Within MVS, a nanosheet of HfZrSe2Te2 in Pm, no. 6 (2 layers) is found to have a theoretical VBM–CBM gap of 0.29 eV.
A neutral Ge vacancy in MgLaPtGe2 in I-4m2 (25-atom cell) was studied in r2SCAN+SOC, where its DOS near EF (about ±0.4 eV) equals 0.376 states/eV per atom.
Within MS-PBEl, a (010)-oriented surface of AlCu in P21/m, no. 11 (10.0 Å film) is found to have a work function φ of 4.59 eV.
Within r2SCAN+rVV10, oxygen at the boron position (site 1 of 3) in yttrium tetraboride in P4/mbm, no. 127 (1 in 32) is found to have a substitution energy E_sub of 0.99 eV.
Within r²SCAN, phosphorus at the oxygen position (next to 3 Ca and 3 Mg) in Ca2MgO3 in P-3m1, no. 164 (1 in 12) is found to have a substitution energy E_sub of 7.56 eV.
Within GGA-PBEsol, Rh substituting for Zn in rock-salt ZnO in Fm-3m (1 in 16) is found to have a theoretical gap between the highest occupied and lowest unoccupied levels of 0.000 eV.
Within PBEsol+DMFT, a nanosheet of Nb7S12 in C2/m, no. 12 (1 layer) is found to have a maximum long-time d-shell magnetic moment in the paramagnetic phase of 0.794 μ_B, a largest instantaneous d-electron local moment of 1.790 μ_B and a ratio of the quasiparticle effective mass to the band mass of 1.525.
A (100)-oriented surface of MgAg2TiSe4 in I-4, no. 82 (11.8 Å film) was studied in r²SCAN, where its EA equals 4.51 eV.
FeIr2Zn in P4/mmm, no. 123 was studied in r²SCAN, where its DOS near EF (about ±0.4 eV) equals 0.665 states/eV per atom and its largest on-site spin moment equals 2.945 μ_B.
Within r2SCAN+D4, tellurium at the silicon position in γ-magnesium orthosilicate (1 in 8) is found to have a substitution energy E_sub of 7.59 eV.
Within r²SCAN, a nanosheet of Ge2SnF8 is found to have an ionization potential of 7.42 eV.
Within HSEsol, the (010) surface of CaAuZn2 in Cmcm (9.9 Å film) is found to have a theoretical VBM–CBM gap of 0.00 eV.